Within RPBE + transition-state theory with r²SCAN vibrations, Al2Ti (Cmmm) (stoichiometric, a < b) (remark: the same calculation in r2SCAN missed its lab check on diffusion in compounds; a lower path may exist) is found to have a diffusion activation energy Q of Ti along [010] for net transport, not tracer diffusion, at 300 °C of 3.46 eV, a log₁₀(Db / cm² s⁻¹) for net Ti transport at 100 °C (non-tracer) of -47.1, a log₁₀(Db / cm² s⁻¹) for net Ti transport at 300 °C (non-tracer) of -30.8 and a log₁₀(Db / cm² s⁻¹) for net Ti transport at 400 °C (non-tracer) of -26.3.
Within PBEsol + transition-state theory with r²SCAN vibrations, TiSi2 (titanium disilicide) (Fddd) (Si-rich by 0.2 at.%, a < b < c) (remark: the same calculation in r2SCAN missed its lab check on diffusion in compounds; leaves out a mechanism that could be faster; a lower path may exist) is found to have an activation energy for net-transport (non-tracer) diffusion of Ti along the c axis at 300 °C of 4.48 eV, a base-10 logarithm of the net-transport diffusion coefficient of titanium along [001], as distinct from its tracer value, in cm²/s at 100 °C of -62.5, a base-10 logarithm of the net-transport diffusion coefficient of titanium along [001], as distinct from its tracer value, in cm²/s at 300 °C of -41.4 and a base-10 logarithm of the net-transport diffusion coefficient of titanium along [001], as distinct from its tracer value, in cm²/s at 400 °C of -35.6.
Within RPBE + transition-state theory with r²SCAN vibrations, TiSi (titanium monosilicide) (Pnma) (Si excess of 0.2 at.%) (remark: the same calculation in r2SCAN missed its lab check on diffusion in compounds; leaves out a mechanism that could be faster; a lower path may exist) is found to have a diffusion activation energy Q of Ti along [010] for net transport, not tracer diffusion, at 300 °C of 2.54 eV, a log₁₀(Db / cm² s⁻¹) for net Ti transport at 100 °C (non-tracer) of -39.4, a log₁₀(Db / cm² s⁻¹) for net Ti transport at 300 °C (non-tracer) of -27.4 and a log₁₀(Db / cm² s⁻¹) for net Ti transport at 400 °C (non-tracer) of -24.1.
Ti5Si3 (pentatitanium trisilicide) (P63/mcm) (Ti excess of 0.2 at.%) was studied in r²SCAN + transition-state theory with r²SCAN vibrations (remark: this method missed its lab check on diffusion in compounds; a lower path may exist; uses lower magnetic states in which it wasn't relaxed), where its activation energy for net-transport (non-tracer) diffusion of Ti in the basal plane at 300 °C equals 4.42 eV, its log10 of the mass-transport (not tracer) diffusion coefficient of Ti in cm²/s at 100 °C in the basal plane equals -61.9, its log10 of the mass-transport (not tracer) diffusion coefficient of Ti in cm²/s at 300 °C in the basal plane equals -41.5, its log10 of the mass-transport (not tracer) diffusion coefficient of Ti in cm²/s at 400 °C in the basal plane equals -35.6, its frequency factor D0 for net titanium transport perpendicular to the c axis (not tracer diffusion) equals 0.002 cm²/s and its activation volume of the non-tracer, net-transport diffusivity of Ti within the ab plane equals 0.65 atomic volumes.